Computed values

MACE-MPA-0+D3(BJ) (machine-learned potential) run on HgZnSe2 in P3m1, no. 156 finished: lowest ω_opt(Γ) (< 0 if imaginary) = 25.81 cm⁻¹
PET-MAD-S 1.6 (machine-learned potential) run on GaAlNAs in P3m1, on the lattice of GaAlNP finished: lowest ω_opt(Γ) (< 0 if imaginary) = 122.8 cm⁻¹
GGA-PBE run on argutite (germania), +0.8% biaxial strain in the (001) plane finished: lowest ω_opt(Γ) (< 0 if imaginary) = 153.8 cm⁻¹
LDA run on alpha-NaFeO2-type SrHfN2 in R-3m finished: lowest ω_opt(Γ) (< 0 if imaginary) = 104.6 cm⁻¹
GGA-PBEsol run on wurtzite gallium arsenide finished: lowest ω_opt(Γ) (< 0 if imaginary) = 53.09 cm⁻¹
MACE-MPA-0+D3(BJ) (machine-learned potential) run on MgCd2HgTe4 in Cm, no. 8 finished: lowest ω_opt(Γ) (< 0 if imaginary) = 20.16 cm⁻¹
GGA-PBE run on Al2PAs in R3m, no. 160, +2.4% biaxial strain in the (0001) plane, other dimensions held finished: lowest ω_opt(Γ) (< 0 if imaginary) = 93.67 cm⁻¹, mean electronic dielectric constant ε∞ = 9.029
PET-OMAD-S+D3(BJ) (machine-learned potential) run on GaBNP in P3m1, at 5 GPa finished: lowest ω_opt(Γ) (< 0 if imaginary) = 145.2 cm⁻¹
LDA run on alpha-germanium telluride finished: lowest ω_opt(Γ) (< 0 if imaginary) = 88.17 cm⁻¹
GGA-PBEsol run on PtAl2 (platinum dialuminide) in P4/mmm, no. 123 finished: lowest ω_opt(Γ) (< 0 if imaginary) = 137.5 cm⁻¹
GGA-PBE run on Sn3Si in P3m1 finished: lowest ω_opt(Γ) (< 0 if imaginary) = 36.08 cm⁻¹
PET-OMat-S+D3(BJ) (machine-learned potential) run on Ge3Si3N8 in R3, no. 146 finished: lowest ω_opt(Γ) (< 0 if imaginary) = 167.4 cm⁻¹
GGA-PBE run on Mg3CdS4 in Pm-3m, no. 221 finished: lowest ω_opt(Γ) (< 0 if imaginary) = 72.54 cm⁻¹
SevenNet-l3i5 (machine-learned potential) run on Fe2AsBr in P-6m2, no. 187 finished: lowest ω_opt(Γ) (< 0 if imaginary) = -87.70 cm⁻¹
PBE+U+D3(BJ)-ATM run on BaSc2ZrO6 in R32, no. 155 finished: lowest ω_opt(Γ) (< 0 if imaginary) = -228.1 cm⁻¹
PET-MAD-S 1.6 (machine-learned potential) run on Zn2SeTe in R3m, -1% biaxial strain in the (0001) plane finished: lowest ω_opt(Γ) (< 0 if imaginary) = 52.17 cm⁻¹
MACE-MPA-0 (machine-learned potential) run on Ti3Ni3GeSi2 in P-6, no. 174 finished: lowest ω_opt(Γ) (< 0 if imaginary) = 118.6 cm⁻¹
PET-OMat-S (machine-learned potential) run on Ga5AlP3Sb3 in R3, no. 146 finished: lowest ω_opt(Γ) (< 0 if imaginary) = 50.40 cm⁻¹
SevenNet-0 (machine-learned potential) run on GaC2N in P2221, no. 17 (remark: doubtful: it relaxed to a cell whose proportions differ from the given one's by over 8%) finished: lowest ω_opt(Γ) (< 0 if imaginary) = 169.3 cm⁻¹
PET-OMat-S (machine-learned potential) run on GaFe3O6 in R3, no. 146 finished: lowest ω_opt(Γ) (< 0 if imaginary) = 156.0 cm⁻¹
GGA-PBEsol run on BaCaPb2O6 in P4/mmm finished: lowest ω_opt(Γ) (< 0 if imaginary) = -205.1 cm⁻¹
MACE-MPA-0 (machine-learned potential) run on SnGe2O6 in C2, no. 5 finished: lowest ω_opt(Γ) (< 0 if imaginary) = 95.87 cm⁻¹
PET-OMat-S (machine-learned potential) run on RbLaS2 in R-3m, +2% biaxial strain in the (0001) plane, other dimensions held finished: lowest ω_opt(Γ) (< 0 if imaginary) = 57.47 cm⁻¹
MACE-MPA-0 (machine-learned potential) run on Cs2Zn3N2S in P6/mmm, no. 191 finished: lowest ω_opt(Γ) (< 0 if imaginary) = -142.2 cm⁻¹
GGA-PBEsol run on VCoSi in F-43m, no. 216, -1% biaxial strain in the (001) plane finished: lowest ω_opt(Γ) (< 0 if imaginary) = 306.6 cm⁻¹
PET-OMat-S+D3(BJ) (machine-learned potential) run on PbSi3Ge4 in Amm2 finished: lowest ω_opt(Γ) (< 0 if imaginary) = 17.65 cm⁻¹
GGA-PBE run on SiC7 in P-43m finished: lowest ω_opt(Γ) (< 0 if imaginary) = 526.8 cm⁻¹
SevenNet-l3i5 (machine-learned potential) run on CrMnSTe in P3m1, no. 156 finished: lowest ω_opt(Γ) (< 0 if imaginary) = 98.17 cm⁻¹
GGA-PBE run on CuO (cupric oxide), free-standing 2D crystal finished: lowest ω_opt(Γ) (< 0 if imaginary) = 129.8 cm⁻¹
GGA-PBE run on ZnSnPAs in Pmm2, no. 25, +0.5% uniaxial strain along [010] finished: lowest ω_opt(Γ) (< 0 if imaginary) = 65.98 cm⁻¹
Stillinger-Weber (force field) run on Hg2SSe in P3m1 finished: lowest ω_opt(Γ) (< 0 if imaginary) = 23.63 cm⁻¹
MACE-MPA-0 (machine-learned potential) run on Ba2LaTi3O8 in P4/mmm, no. 123 finished: lowest ω_opt(Γ) (< 0 if imaginary) = 72.72 cm⁻¹